Computed values

## BN in F-43m
DFT (PBE) results
average electron effective mass: 0.39 m_e